Simulation summary

Crystal	Symmetry	System	Theory	Remark	Electron effective mass [m_e]
H12CrN4Cl2I	C2/m	-	LAK	-	1.78
ordered Mg0.875Zn0.125O	P2/m	-	DFT (PBEsol)	-	0.34
monoclinic lithium zirconate	C2/c	ε_biax = +1% in the (001) plane, all other strains zero	DFT (PBE)	-	0.79
ordered PbHf0.5Zr0.5O3	P4/mmm	-	DFT (PBEsol)	doubtful	0.26
ordered Mg0.5Zn0.5O	P3m1	(10-10) plane strained biaxially by -3%	r2SCAN meta-GGA	-	0.34
WSeS (tungsten sulfoselenide)	-	2D sheet, uniaxial Δa/a0 = +2.25% at fixed transverse dimensions, with a the shortest lattice vector	DFT (PBE)	-	0.31
ordered Sr0.5Ca0.5TiO3	I-42m	(001) plane strained biaxially by -1.6%	DFT (PBEsol)	doubtful	0.84
WMo3Se8	Pmm2	-	r2SCAN+rVV10	doubtful	0.89